Simulation summary

[r2SCAN] orthorhombic PbCsBr3 (Pnma, no. 62): distance from Pb to its farthest first-shell neighbor = 3.238 Å